First-principles data

Task: estimate the HSE result for a substitutional F impurity at the O site in θ-Al₂O₃ [C2/m] (charge 0, spin 1/2, on the O site with 3 Al at a mean 1.79 Å, about Cs symmetry, nucleus: Al with 6 O at 1.87 to 2.00 Å, 3.35 Å from the atom with the most spin, mean of 2 alike) (remark: this charge is never the stable one).
Answer: ²⁷Al quadrupolar coupling constant -2.89 MHz, nuclear quadrupole coupling asymmetry η 0.81, spin-up minus spin-down electron count in the atom's Voronoi cell 0.005 electrons, s contribution to the site's PAW-sphere spin magnetisation 0.002 electrons, net p-electron spin within the atom's projector augmented-wave sphere 0.002 electrons and atomic d spin population ρ_d (PAW sphere) 0.001 electrons

Q: What does HSE give for interstitial C in wurtzite AlN [P63mc] (charge +1, spin 1/2, about Cs symmetry, nucleus: Al with 4 N at 1.84 to 1.91 Å, 1.91 Å from the atom with the most spin)?
A: The ²⁷Al quadrupolar coupling constant is 15.5 MHz, the nuclear quadrupole coupling asymmetry η is 0.34, the spin-up minus spin-down electron count in the atom's Voronoi cell is 0.000 electrons, the s contribution to the site's PAW-sphere spin magnetisation is -0.001 electrons, the net p-electron spin within the atom's projector augmented-wave sphere is -0.002 electrons and the atomic d spin population ρ_d (PAW sphere) is 0.001 electrons.